Simulation summary

When a surface O atom (bonded to 3 Ru, and to B of the adsorbate; 0.1 Å above the adsorbate-free surface's top heavy atom) beside intact adsorbed BF3 on O-precovered Ru(0001) (0.25 ML, hcp sites, 2×2) (surface coverage 0.99 nm⁻²) is calculated with r²SCAN+rVV10, the minimum bond distance r_min(O–Ru) is 2.06 angstrom, the maximum O–Ru bond length is 2.18 angstrom and the d(O–B_ads) is 1.54 angstrom.